First-principles data

## CaGaOP (P3m1)
MACE-MPA-0 (machine-learned potential) results
average volume per atom: 18 Å³ per atom

## antifluorite AsRh2
HSE06 hybrid DFT results
average volume per atom: 15 Å³ per atom